Calculated properties

At the r2SCAN+rVV10 and r2SCAN level, BaAs2 [Pc] (remark: signs depend on the cell's orientation) shows a piezoelectric strain coefficient (d31) of -2.1 pC/N, a piezoelectric strain coefficient (d32) of -2.8 pC/N, a piezoelectric strain coefficient (d33) of 5.0 pC/N and a piezoelectric strain coefficient (d35) of 7.2 pC/N.
At the r2SCAN meta-GGA level, Bi₂CuScS₅ [#36] (remark: signs depend on the cell's orientation) shows a piezoelectric strain coefficient (d15) of -60.5 pC/N, a piezoelectric strain coefficient (d24) of -3.8 pC/N, a piezoelectric strain coefficient (d31) of 0.3 pC/N, a piezoelectric strain coefficient (d32) of 16.2 pC/N and a piezoelectric strain coefficient (d33) of -25.4 pC/N.
According to r2SCAN+U and HSE06, Sr6AlMo3O14 [C2] (remark: signs depend on the cell's orientation) has a piezoelectric strain coefficient (d34) of -0.1 pC/N and a piezoelectric strain coefficient (d36) of 2.4 pC/N.
According to r2SCAN meta-GGA, CsNbB₂O₆ [#31] (remark: signs depend on the cell's orientation) has a piezoelectric strain coefficient (d15) of 2.1 pC/N, a piezoelectric strain coefficient (d24) of -13.9 pC/N, a piezoelectric strain coefficient (d31) of 5.7 pC/N, a piezoelectric strain coefficient (d32) of -1.4 pC/N and a piezoelectric strain coefficient (d33) of -0.4 pC/N.
According to r2SCAN meta-GGA, Bi₁₄O₁₆(SeO₄)₅ [#5] (remark: signs depend on the cell's orientation) has a piezoelectric strain coefficient (d34) of -6.5 pC/N and a piezoelectric strain coefficient (d36) of -1.9 pC/N.
According to r2SCAN+rVV10 and HSE06, NbP₂S₆ [#1] (remark: signs depend on the cell's orientation) has a piezoelectric strain coefficient (d11) of 0.3 pC/N, a piezoelectric strain coefficient (d12) of -0.8 pC/N, a piezoelectric strain coefficient (d13) of -0.7 pC/N, a piezoelectric strain coefficient (d14) of -3.1 pC/N, a piezoelectric strain coefficient (d15) of 1.9 pC/N and a piezoelectric strain coefficient (d16) of -14.7 pC/N.
According to r2SCAN+rVV10 and r2SCAN, ZrSe₂ [#186] (remark: signs depend on the cell's orientation) has a piezoelectric strain coefficient (d15) of -10.1 pC/N, a piezoelectric strain coefficient (d31) of 0.2 pC/N and a piezoelectric strain coefficient (d33) of 1.7 pC/N.
At the r2SCAN meta-GGA level, Ag₂ZnIn₂S₅ [#8] (remark: signs depend on the cell's orientation) shows a piezoelectric strain coefficient (d31) of -3.6 pC/N, a piezoelectric strain coefficient (d32) of 3.5 pC/N, a piezoelectric strain coefficient (d33) of 0.3 pC/N and a piezoelectric strain coefficient (d35) of -5.9 pC/N.
At the r2SCAN meta-GGA level, NaVO₂F₂ [#4] (remark: signs depend on the cell's orientation) shows a piezoelectric strain coefficient (d34) of 6.2 pC/N and a piezoelectric strain coefficient (d36) of -0.2 pC/N.
According to r2SCAN+rVV10 and r2SCAN, Sr₂Ca₂BiSbO [#107] (remark: signs depend on the cell's orientation) has a piezoelectric strain coefficient (d15) of 0.1 pC/N, a piezoelectric strain coefficient (d31) of -1.2 pC/N and a piezoelectric strain coefficient (d33) of 4.8 pC/N.
According to r2SCAN meta-GGA, rhombohedral Ca3SiO5 [R3m] (remark: signs depend on the cell's orientation) has a piezoelectric strain coefficient (d15) of 3.2 pC/N, a piezoelectric strain coefficient (d22) of 1.2 pC/N, a piezoelectric strain coefficient (d31) of 2.3 pC/N and a piezoelectric strain coefficient (d33) of -5.6 pC/N.
According to r2SCAN+U and HSE06, Ba₃Fe₂TiO₉ [#186] (remark: signs depend on the cell's orientation) has a piezoelectric strain coefficient (d15) of -0.8 pC/N, a piezoelectric strain coefficient (d31) of -0.1 pC/N and a piezoelectric strain coefficient (d33) of -6.8 pC/N.
At the r2SCAN+rVV10 and r2SCAN level, AlPSe₃S [#1] (remark: signs depend on the cell's orientation) shows a piezoelectric strain coefficient (d21) of -0.6 pC/N, a piezoelectric strain coefficient (d22) of 0.6 pC/N, a piezoelectric strain coefficient (d23) of -0.2 pC/N, a piezoelectric strain coefficient (d24) of 0.8 pC/N, a piezoelectric strain coefficient (d25) of -1.1 pC/N and a piezoelectric strain coefficient (d26) of 0.2 pC/N.
According to r2SCAN+rVV10 and r2SCAN, Zn3BeTe4 [I-42m] (remark: signs depend on the cell's orientation) has a piezoelectric strain coefficient (d14) of 1.9 pC/N and a piezoelectric strain coefficient (d36) of 2.2 pC/N.
According to r2SCAN meta-GGA, LiNbO3-type ZnSnO3 [R3c] (remark: signs depend on the cell's orientation) has a piezoelectric strain coefficient (d15) of -5.8 pC/N, a piezoelectric strain coefficient (d22) of -0.4 pC/N, a piezoelectric strain coefficient (d31) of -1.7 pC/N and a piezoelectric strain coefficient (d33) of -0.4 pC/N.
According to r2SCAN meta-GGA, PtF₄ [#43] (remark: signs depend on the cell's orientation) has a piezoelectric strain coefficient (d15) of -6.5 pC/N, a piezoelectric strain coefficient (d24) of -3.9 pC/N, a piezoelectric strain coefficient (d31) of -2.0 pC/N, a piezoelectric strain coefficient (d32) of -0.8 pC/N and a piezoelectric strain coefficient (d33) of -5.9 pC/N.
At the r2SCAN+U and HSE06 level, Zn3MnO4 [Pmn21] (remark: signs depend on the cell's orientation) shows a piezoelectric strain coefficient (d15) of 14.4 pC/N, a piezoelectric strain coefficient (d24) of 14.5 pC/N, a piezoelectric strain coefficient (d31) of 6.9 pC/N, a piezoelectric strain coefficient (d32) of 7.1 pC/N and a piezoelectric strain coefficient (d33) of -14.1 pC/N.
According to r2SCAN meta-GGA, GaAlAsP [#160] (remark: signs depend on the cell's orientation) has a piezoelectric strain coefficient (d15) of -1.0 pC/N, a piezoelectric strain coefficient (d22) of -0.8 pC/N, a piezoelectric strain coefficient (d31) of -0.5 pC/N and a piezoelectric strain coefficient (d33) of 1.0 pC/N.
According to r2SCAN meta-GGA, ZnHfN₂ [#122] (remark: signs depend on the cell's orientation) has a piezoelectric strain coefficient (d14) of 1.5 pC/N and a piezoelectric strain coefficient (d36) of -1.0 pC/N.
According to r2SCAN meta-GGA, BiB₂O₄(OH) [#144] (remark: signs depend on the cell's orientation) has a piezoelectric strain coefficient (d11) of -2.2 pC/N, a piezoelectric strain coefficient (d14) of 10.8 pC/N, a piezoelectric strain coefficient (d15) of -21.2 pC/N, a piezoelectric strain coefficient (d22) of -1.4 pC/N, a piezoelectric strain coefficient (d31) of -1.4 pC/N and a piezoelectric strain coefficient (d33) of -17.0 pC/N.
According to r2SCAN+U and HSE06, GeV₃O₉ [#9] (remark: signs depend on the cell's orientation) has a piezoelectric strain coefficient (d31) of -0.5 pC/N, a piezoelectric strain coefficient (d32) of -0.5 pC/N, a piezoelectric strain coefficient (d33) of 1.0 pC/N and a piezoelectric strain coefficient (d35) of 0.7 pC/N.
At the r2SCAN+U and HSE06 level, CaVSi₂O₇ [#5] (remark: signs depend on the cell's orientation) shows a piezoelectric strain coefficient (d34) of -11.7 pC/N and a piezoelectric strain coefficient (d36) of 4.0 pC/N.
According to r2SCAN+U and HSE06, CaCo₃(CO₃)₄ [#1] (remark: signs depend on the cell's orientation) has a piezoelectric strain coefficient (d31) of -0.3 pC/N, a piezoelectric strain coefficient (d32) of 0.2 pC/N, a piezoelectric strain coefficient (d33) of -0.6 pC/N, a piezoelectric strain coefficient (d34) of 8.3 pC/N, a piezoelectric strain coefficient (d35) of -8.5 pC/N and a piezoelectric strain coefficient (d36) of -1.7 pC/N.
According to r2SCAN+rVV10 and r2SCAN, WMo₃Te₂Se₆ [#156] (remark: signs depend on the cell's orientation) has a piezoelectric strain coefficient (d15) of -0.1 pC/N, a piezoelectric strain coefficient (d22) of 0.7 pC/N, a piezoelectric strain coefficient (d31) of 0.0 pC/N and a piezoelectric strain coefficient (d33) of -0.2 pC/N.